Calculations on WO3 (space group Pnma) with r2SCAN+rVV10 yield a ΔEf of -2.26 eV per atom. As measured, WO3 (P21/c) has a formation enthalpy of -201.45 kcal/mol (298 K, yellow form).

Calculations on LaCl3 (lanthanum trichloride) (space group Pm-3m) with GGA-PBE yield a density ρ of 4.47 g/cm3 and an atomization energy per atom of 4.10 eV per atom. Experimentally, LaCl3 (P63/m) has a density of 3.84 g/cm³ (given as specific gravity) and a cohesive energy of 4.84 eV per atom (heats of formation).

With r²SCAN, we obtain for gamma-zirconium monohydride a magnetization M of 0.00 μ_B/atom.

With r2SCAN+rVV10, we obtain for NiLiF3 (space group R-3) (remark: the magnetic order is undecided) a magnetization M of 0.00 μ_B/atom.

With r²SCAN, we obtain for Ga3Cs (space group I-4m2) a ΔEf of -0.23 eV per atom.

With an independent-particle absorption spectrum (r2SCAN, shifted to HSE06's gap), we obtain for CaTa2O6 (space group Pmc21) (gap: HSE06, wavelength: 589, thickness: 500) a calculated absorption onset offset E_onset − Eg of 0.32 eV, a variation of the optical absorption onset with polarisation of 0.21 eV, an optical absorption coefficient α at 589 nm of 0.00 per μm, a theoretical maximum solar cell efficiency for a film 500 nm thick of 0.0 %, a 589 nm refractive index of 2.13 and a birefringence at 589 nm of 0.021.

Calculations on NaKCl2 (space group R-3m) with r2SCAN with spin-orbit coupling yield a ΔSO (r2SCAN+SOC) of 0.124 eV, a VBM spin splitting (r2SCAN) of 0.000 meV, a Rashba spin-orbit coupling strength at the top of the valence band in r2SCAN of 0.00 eV Å, a conduction-band-edge spin splitting calculated with r²SCAN of 0.000 meV and a Rashba parameter at the conduction band minimum (r2SCAN) of 0.00 eV Å.

Calculations on Mn4Ni4As3P (space group P-43m) with r²SCAN yield a magnetization M of 1.34 μ_B/atom.

Calculations on Fe17Sc2 (space group R-3m) with r²SCAN yield a ΔEf of 0.00 eV per atom.

With r²SCAN, we obtain for RbAgC3N3 (space group C222) a density ρ of 1.54 g/cm3, an energy relative to competing phases of 500 meV per atom and an atomization energy per atom of 4.79 eV per atom.

With r2SCAN+U, we obtain for CaMnO3 (calcium manganese oxide) (space group Fddd) a density ρ of 3.98 g/cm3 and an energy relative to competing phases of 177 meV per atom.

Calculations on PtAgCsTe2 (space group P2/m) with r²SCAN yield a density ρ of 7.25 g/cm3, an energy relative to competing phases of 60 meV per atom and an atomization energy per atom of 3.36 eV per atom.